DFT results

Within DFT-PBEsol, a neutral Ir-on-La antisite in La2Ir4GaAs3 (space group P-4m2) (30-atom cell) is found to have a N(E) within ~0.4 eV of EF of 0.517 states/eV per atom.